First-principles data

Within HSE06@PBE, tetragonal barium hydride iodide (BaHI) in P4/nmm (same cell size and shape as BaFI) is found to have a calculated direct gap E$_g$,dir of 3.435 eV. Within HSE06@PBE, cristobalite-type BPO4 in I-4 (+1% biaxial strain in the (110) plane) is found to have a calculated direct gap E$_g$,dir of 9.655 eV.